DFT (r2SCAN) predicts that tetragonal Co₂NiCdN (P4/mmm, no. 123) has a formation energy of 0.01 eV/atom. DFT (PBEsol) predicts that tetragonal LaY₂AlN (P4/mmm, no. 123) has a formation energy of -0.92 eV/atom.